First-principles data

intermetallic InBi [Fm3̄m, no. 225] was studied in DFT-PBE, where its average DOS within approximately ±0.2 eV of the Fermi level equals 0.694 states/eV per atom and its ⟨vF⟩ equals 10.24 10⁵ m/s.